Computed values

[r²SCAN+rVV10] HfxZr1−xS2 (x = 0.486) (P-3m1), randomly mixed alloy: mean nearest-neighbour Hf–S distance = 2.54 Å, mean nearest-neighbour Zr–S distance = 2.56 Å
[DFT-r2SCAN] W1−xMox (x = 0.5) (Im-3m), randomly mixed alloy: mean separation between nearest-neighbor tungsten atoms = 2.74 Å, mean nearest-neighbour W–Mo distance = 2.74 Å, mean separation between nearest-neighbor molybdenum atoms = 2.73 Å
[DFT-r2SCAN] TaVC (P-3m1), randomly mixed alloy: mean nearest-neighbour Ta–C distance = 2.16 Å, mean nearest-neighbour V–C distance = 2.06 Å
[DFT-r2SCAN] GaxFe1−xP (x = 0.875) (F-43m), randomly mixed alloy (remark: HSE06's gap comes out narrower than the semilocal one, so one of them is wrong): mean nearest-neighbour Ga–P distance = 2.36 Å, mean nearest-neighbour Fe–P distance = 2.33 Å
[DFT-r2SCAN] ScInGe2O7 (C2/m), random alloy: mean nearest-neighbour Sc–O distance = 2.13 Å, mean nearest-neighbour In–O distance = 2.18 Å
[DFT-r2SCAN] AgInxAs1−xSe2 (x = 0.75) (R-3m), randomly mixed alloy: mean nearest-neighbour In–Se distance = 2.79 Å, mean nearest-neighbour As–Se distance = 2.76 Å
[DFT-r2SCAN] Ti5Ge0.75Ga2.25 (P6_3/mcm), randomly mixed alloy: mean nearest-neighbour Ti–Ge distance = 2.70 Å, mean nearest-neighbour Ti–Ga distance = 2.71 Å, mean separation between nearest-neighbor germanium atoms = 3.16 Å, mean nearest-neighbour Ge–Ga distance = 3.12 Å, mean separation between nearest-neighbor gallium atoms = 3.08 Å
[r²SCAN+rVV10] GeS1−xSex (x = 0.104) (Pnma), randomly mixed alloy: mean nearest-neighbour Ge–S distance = 2.43 Å, mean nearest-neighbour Ge–Se distance = 2.54 Å